First-principles data

Calculations on Br2I2Ir (Cmmm) with vdW-DF-cx yield a calculated band gap of 0.00 eV.